Calculated properties

TaMo4C5 (P63/mmc) by PBEsol → ρ 10.05 g/cm^3, energy above the convex hull of competing phases 37 meV per atom, electronic DOS g(EF) 0.29 per eV per atom
TcPr₂O₅ (I4/m, No. 87) by r2SCAN → ρ 6.54 g/cm^3, energy above the convex hull of competing phases 3 meV per atom
TaSbO₄ (Cc, No. 9) by r2SCAN → ρ 7.42 g/cm^3, energy above the convex hull of competing phases 5 meV per atom, cohesive energy 6.06 eV/atom; vs experiment: TaSbO4 (stibiotantalite, Pna21): density 7.46 g/cm³
RbZn3GaS5 (C2) by r2SCAN → ρ 3.79 g/cm^3, energy above the convex hull of competing phases 0 meV per atom, cohesive energy 3.37 eV/atom